Calculated properties

BaAu2S2 (No. 141) / DFT (r2SCAN) / shear modulus 10 GPa / modulus of elasticity 28 GPa
VMoCoAgZnSi (No. 1) / DFT (r2SCAN) (remark: the magnetic order is undecided) / maximum local magnetic moment 0.81 μ_B / magnetisation μ_0M 0.00 T / abs(P(E_F)) 0.00 % / energy change from FM to the most stable non-FM ordering -1 meV per magnetic atom
CuAl2O4 (No. 132) / r2SCAN+U / calculated bandgap energy 2.34 eV
WCu (No. 2) / DFT (r2SCAN) / average volume per atom 13.9 Å3/atom